Calculated properties

According to r2SCAN meta-GGA, Ti3TaO3N (No. 189) has a density ρ of 7.62 g/cc, a decomposition energy (negative if stable) of 57 meV/atom, an E_coh of 6.84 eV per atom and a DOS at the Fermi level of 0.10 per eV per atom. At the r2SCAN meta-GGA level, Ti2V3Tc4 (No. 164) shows a density ρ of 8.39 g/cc, a decomposition energy (negative if stable) of 9 meV/atom, an E_coh of 5.87 eV per atom and a DOS at the Fermi level of 0.44 per eV per atom. At the r²SCAN+rVV10 level, V3Si5As (No. 5) shows a density ρ of 5.33 g/cc, a decomposition energy (negative if stable) of 75 meV/atom, an E_coh of 5.08 eV per atom and a DOS at the Fermi level of 0.46 per eV per atom. At the r²SCAN+rVV10 level, Tl5Cu4Sc10S20 (No. 2) shows a density ρ of 4.86 g/cc, a decomposition energy (negative if stable) of 13 meV/atom, an E_coh of 4.96 eV per atom and a DOS at the Fermi level of 0.15 per eV per atom.